DFT results

F6 Pb1 Pd1 (No. 148), under biaxial strain of +2% in the (0001) plane, other dimensions fixed
functional: PET-MAD-S 1.6+D3(BJ) (machine-learned potential)
remark: without LO-TO splitting
ω_max(Γ): 551 cm^-1